Simulation summary

r²SCAN gives Re segregant at the N-terminated Cu(111)/WC-type TaN(0001) coincidence interface (solute at the most open of the Cu sites, 0.66 nm² of interface per solute, matching 4:3 surface unit cells, rotated 30°, TaN at -0.6% and -0.6% strain) (remark: not checked against measurements; an idealized interface, with no sites tried inside the TaN) a segregation energy from a substitutional site in bulk Cu (negative if bound) of 0.04 eV.
HSE06 on r²SCAN geometries gives an In atom (bonded to 6 O; 2.50 Å from the defect) at interstitial H (charge -1; as a hydroxyl; nearest metals Ga at 2.4 Å, In at 2.5 Å, Ga at 2.7 Å, Zn at 2.7 Å and In at 2.7 Å) in amorphous In-Ga-Zn oxide (In:Ga:Zn = 2:1:1) (remark: such values missed their lab check, which had only other elements; a learned potential made the glass; metals trap two of the electrons, and in HSE06 such forms are almost never as stable as charge +1; includes a lasting rearrangement of the glass) a quadrupole coupling C_Q of ¹¹⁵In of -79 MHz.
rev-vdW-DF2 gives a 5-layer stack of H-MoTe2 in AbA CaC AbA BcB CaC stacking (bottom-up stacking notation, uppercase anions) (remark: not checked against measurements; sensitive to the choice of valence shells) a spacing between the facing atomic planes of layers 1 and 2 (from the bottom) of 3.442 Å, a spacing between the facing atomic planes of layers 2 and 3 (from the bottom) of 3.443 Å, a spacing between the facing atomic planes of layers 3 and 4 (from the bottom) of 3.439 Å and a spacing between the facing atomic planes of layers 4 and 5 (from the bottom) of 3.439 Å.
HSE06 on r²SCAN geometries gives an O atom (bonded to 2 In and 1 Ga; 3.20 Å from the defect) at an O vacancy (charge 0; the missing O was bonded to 3 In and 1 Ga; nearest metals In at 1.6 Å, In at 2.0 Å, Ga at 2.4 Å, In at 2.4 Å and In at 3.7 Å) in amorphous In-Ga oxide (In:Ga = 1:1) (remark: such values missed their lab check; a learned potential made the glass) a quadrupole coupling C_Q of ¹⁷O of 4.61 MHz.